Calculations on a Zn atom (bonded to 4 O; 2.96 Å from the defect) at interstitial H (charge +1; as a hydroxyl; nearest metals Zn at 2.5 Å, Ga at 2.7 Å, In at 2.8 Å, Zn at 2.9 Å and Zn at 3.0 Å) in low-density a-InGaZnO4 model with ρ = 5.53 g·cm⁻³ with LAK on r2SCAN geometries (remark: such values missed their lab check; a learned potential made the glass) yield an electric quadrupole interaction constant C_Q(⁶⁷Zn) of -24.5 MHz.